Simulation summary

According to HSE06-D3(BJ)//r2SCAN+rVV10 with a CCSD(T) cluster correction, the etch step (*O)SiF3 + HF(g) + HF(g) → *OH + HF(g) + SiF4(g) (HF breaking the last Si-O back bond, with a second HF as the proton's relay; once the site has reacted with 1 HF) on a-SiO2 (4.1 F/nm²) (initial d(Si-F) = 1.56, 1.57, 1.57 Å and d(Si-O) = 1.61 Å at the reacting Si, 1.61 Å bond broken, cell area 1.45 nm²) (remark: r2SCAN+rVV10 missed its lab check on barriers; one patch of a glass that a learned potential made; one site of one small amorphous model; the surface is metastable, as it has a lower form) has an activation energy E_a with respect to the adsorbed reactant state of 1.02 eV, a transition state energy E_TS referenced to the free reactants of 0.44 eV, a reverse activation barrier with respect to the adsorbed final state of 1.25 eV and a max(E_later − E_earlier) over all pairs of states on the reaction pathway, desorption included of 1.02 eV. At the r²SCAN level, nitrogen substituting for oxygen in amorphous InGaZnO4 (in place of an O atom that had three In nearest neighbors at 2.05, 2.06 and 2.12 Å) (remark: a learned potential made the glass; not checked against measurements, and a related check on crystals missed; a single hole may be bound too weakly; one site in one model; includes a lasting rearrangement of the glass) shows a (0/+1) CTL below the CBM of 1.16 eV and a (0/+1) CTL above the VBM of 0.13 eV. At the PBEsol (partly with r2SCAN force constants) + T-matrix and Boltzmann transport level, nickel in an interstitial position in diamond cubic silicon (#227) (neutral point defects, number density 1·10²⁰ cm⁻³) (remark: the same calculation in r2SCAN missed its lab check; rough, as an atom is too loosely held to be harmonic) shows a κ_ph at T = 200 K of 91.4 W/mK, a κ_ph at T = 400 K of 49.3 W/mK and a κ_ph at T = 600 K of 34.6 W/mK. According to r²SCAN, the bound vacancy–oxygen pair in Mo (molybdenum) (#229) (O coordinated by 5 Mo, vacancy formation energy included, O from H2O releasing H2) (remark: not checked against measurements) has a solution energy E_sol excluding zero-point energy of 2.63 eV and an E_sol (with ZPE) of 2.40 eV. At the transition-state theory on RPBE with PBEsol's prefactor level, a single adatom of Ru at a step of type A (square microfacet) on Ru(0001), its edge row having Ti in every third site (remark: the same calculation in r2SCAN+rVV10 missed its lab check on barriers; the adatom is metastable, as it's lower once it enters or rearranges the surface; the added element's arrangement is assumed) shows a single-path rate of adatom descent at the step via the hopping mechanism at 25 °C of 2.1e-05 s⁻¹, a single-path rate of adatom descent at the step via the hopping mechanism at 100 °C of 0.061 s⁻¹, a single-path rate of adatom descent at the step via the hopping mechanism at 250 °C of 540 s⁻¹ and a single-path rate of adatom descent at the step via the hopping mechanism at 400 °C of 83000 s⁻¹. At the unimolecular rate theory on ωB97M(2)//PBE0-D3(BJ) level, gaseous RuCl2(CO)3 (p = 10 Pa, p(N2) = 100 Pa) (remark: the same calculation in ωB97M-V missed its lab check on main-group rates; faster routes may be missing) shows a log₁₀ k_uni,tot (s⁻¹), upper bound for one-step decomposition at T = 100 °C of 6.9, a log₁₀ k_uni,tot (s⁻¹), upper bound for one-step decomposition at T = 200 °C of 6.9, a log₁₀ k_uni,tot (s⁻¹), upper bound for one-step decomposition at T = 300 °C of 6.8 and a log₁₀ k_uni,tot (s⁻¹), upper bound for one-step decomposition at T = 400 °C of 6.8. According to harmonic transition-state theory on optB88-vdW//rev-vdW-DF2, HCOOH* → HCO* + OH* on Ir(211) (remark: the same calculation in rev-vdW-DF2 missed its lab check on barriers) has a log10(k_f/s⁻¹) at 200 °C of 7.0, a log10(k_f/s⁻¹) at 300 °C of 7.8, a log10(k_f/s⁻¹) at 400 °C of 8.4, a log10 of the backward rate constant in site⁻¹ s⁻¹ at 300 °C and unit coverages of 0.2 and a log10 of the reactive sticking probability at 300 °C of -0.1. At the r²SCAN level, an O atom (bonded to 3 In and 1 Zn; 3.14 Å from the defect) at an O vacancy (charge 0; the missing O was bonded to 4 In; nearest metals In at 1.7 Å, In at 1.8 Å, In at 2.5 Å, Zn at 2.9 Å and In at 2.9 Å) in amorphous In-Zn oxide (In:Zn = 1:2) (remark: not checked against measurements; a learned potential made the glass; includes a lasting rearrangement of the glass; with the core hole its sign may differ) shows an initial-state ΔBE(O 1s) vs. the O mean in the defect-free film of 0.15 eV and an initial-state O 1s core-level binding energy shift relative to the same atom in the defect-free structure of -0.03 eV. According to HISS, a-Ga-Zn-O (Ga:Zn = 5:1) containing an H_i defect (remark: a learned potential made the glass; leaves out levels buried in the valence band) has a standard deviation over sites of the occupied Kohn-Sham level of H, charge -1 of 0.21 eV. According to rev-vdW-DF2, MgCp2 adsorbed on bare TiN(100) (coverage 0.86 per nm², intact) (remark: the same calculation in r2SCAN+rVV10 missed its lab check; the program warned about an electronic state) has an energy of adsorption, negative when adsorption is favorable of -0.68 eV. At the HSE level, an aluminum interstitial in alpha-aluminium oxide (#167) (charge -2, spin 1/2, about C3 symmetry, nucleus: Al with 3 O at 1.89 Å, part of the defect and with the most spin) (remark: the state is in doubt; the isotropic part lacks core polarization) shows a ²⁷Al Fermi contact coupling A_iso of 435 MHz and a ²⁷Al dipolar hyperfine coupling b (A_∥ = a_iso + 2b) of 48.9 MHz. At the RPBE-D3//r2SCAN+rVV10 level, AlMe2Cl adsorbed on chlorinated monoclinic HfO2(-111), with 2.3 terminal Cl and 6.9 bridging Cl per nm² (coverage 0.76 per nm², intact) (remark: not checked against measurements; counts from the monomer, though the vapour can be largely dimers) shows an energy of adsorption, negative when adsorption is favorable of -0.66 eV. According to HSE, amorphous indium gallium zinc oxide (In:Ga:Zn = 2:1:2 in atomic ratio) with interstitial hydrogen (mean across sites) (remark: a learned potential made the glass; not checked against measurements) has a lowest single-hop barrier, charge +1, proton hopping to another O of 0.79 eV. At the DD-RSH-CAM level, a cerium atom occupying a zirconium lattice site in t-zirconium oxide (remark: not checked against measurements) shows a lowest stable charge state of -1 e. According to r²SCAN, Cu4RbS3 (#123) has a lattice parameter a of 3.892 angstrom and a length of lattice vector c of 9.479 angstrom. As measured, Cu4RbS3 (P4/mmm) has a = 3.928, c = 9.43 Å (KCu4S3 type, single crystal, X-ray diffraction). According to r2SCAN with HSE06 band edges, interstitial C in α-Si3N4 (P31c) (in the growth that favours it most, with chemical potentials relative to the elements of 0 eV for C) (remark: a lower state may be missing; not checked against measurements) has a formation energy in the +2 charge state with the Fermi level at the valence band maximum of 2.66 eV, a formation energy in the +1 charge state with the Fermi level at the valence band maximum of 4.10 eV, a formation energy in the 0 charge state with the Fermi level at the valence band maximum of 6.39 eV, a formation energy in the -1 charge state with the Fermi level at the valence band maximum of 9.63 eV, a formation energy in the -2 charge state with the Fermi level at the valence band maximum of 12.86 eV and a formation energy ΔE_f with the Fermi level at the center of the bandgap of 6.39 eV. At the RPBE//rev-vdW-DF2 level, C/Al3Ti(110) adlayer system with atomic C on the Al termination (A = 1.4 nm²) (remark: not checked against measurements) shows an integral formation energy per adsorbate at 0.7 nm⁻², CH4(g)/H2(g) references of 2.52 eV. At the r²SCAN level, an O atom (bonded to 3 In and 1 Zn; 2.96 Å from the defect) at an O vacancy holding one H (charge +1; as H on metal; the missing O was bonded to 1 In and 2 Ga; nearest metals Ga at 2.0 Å, In at 2.0 Å, Ga at 2.4 Å, Ga at 3.5 Å and Zn at 3.5 Å) in a-In–Ga–Zn–O with cation ratio In:Ga:Zn = 2:3:1 (remark: such values missed their lab check; a learned potential made the glass) shows a nuclear quadrupole coupling constant C_Q of ¹⁷O of 1.21 MHz and a quadrupolar asymmetry of 0.46. According to RPBE//rev-vdW-DF2, CH3-precovered Rh(111) (3.0 CH3 per nm²) with adsorbed Al(CH3)3 (A = 1.01 nm²) (remark: the same calculation in rev-vdW-DF2 missed its lab check on clean surfaces; the search may have missed a lower arrangement of the layer) has an E_ad (negative = bound) of -0.92 eV and a ΔE_ads relative to the clean surface (positive = weaker adsorption) of -0.06 eV. At the HSE06-D3(BJ)//r2SCAN+rVV10 level, the etch step (*NH)2(*O)SiF + HF(g) + NH3(g) → (*NH)(*O)SiF2 + *NH2 + NH3(g) (HF breaking the Si-N back bond, with NH3 as the proton's relay) on a-Si2N2O with coverages of 1.7 nm⁻² for NH2, 3.4 nm⁻² for OH and 3.4 nm⁻² for NH (Si site with initial bond lengths Si–F 1.59 Å, Si–O 1.64 Å, Si–N 1.69 and 1.71 Å, 1.71 Å bond cleaved, 1.18 nm² cell) (remark: one patch of a glass that a learned potential made; one site of one small amorphous model; the surface is metastable, as it has a lower form) shows a computed thin-slab bandgap (before the etch step, surface states included) of 5.19 eV, a slab valence band maximum (VBM) including surface states, relative to vacuum, before reaction of -6.20 eV and a LUMO level of the slab before the etch step (E_vac = 0) of -1.02 eV. According to r²SCAN, a free-standing 1.07 nm thick (100) film of Cu (Fm-3m) (6 atomic layers, with 7.8 O atoms/nm² adsorbed in an ordered layer on the top face, 300 K, current along [011], by projection on atomic spheres) has a layer-resolved ballistic conductance fraction (layer 6 from the top) of 15.7 %. According to PBE0-D3(BJ), the gas-phase reaction SeH(NMe2) → Se + HNMe2 (remark: not checked against measurements) has a ΔH_rxn at 298 K of 131.5 kJ/mol and a molar reaction entropy Δ_rS_m at 298 K and 1 bar of 129 J/(mol K).